First-principles data

- ordered InP0.4Sb0.6 (Imm2): PBEsol theoretical band gap 0.0 eV
- La3AuGa3Ge2 (P31m), mercury dopant on a gold site, 1 of 6 replaced: r2SCAN lattice constant a 7.429 Å, lattice constant c 4.416 Å, mean distance from the doped site to its 9 nearest neighbours 2.951 Å, change in volume per atom 0.650 %